DFT results

orthorhombic ordered MgPb2S2.5Se0.5 [Pmm2] was studied in Hartree-Fock (remark: doubtful: the step to a band edge, which was taken from another method's bands, may not hold here), where its calculated smallest direct gap equals 6.674 eV.

LaCoPoO6 [P312] was studied in GGA-PBEsol, where its calculated smallest direct gap equals 0.916 eV.